Calculated properties

With DFT-PBEsol, we obtain for tetragonal Ta2CaLi2O7 (I4/mmm) an average electron effective mass of 0.41 m₀.